Simulation summary

Compound; Space group; Method; Shortest center-to-vertex distance in the Nb coordination polyhedron [angstrom]; First-shell Nb bond distance (max.) [angstrom]
ZrNb7; P2/m; DFT (PBEsol); 2.768; 3.358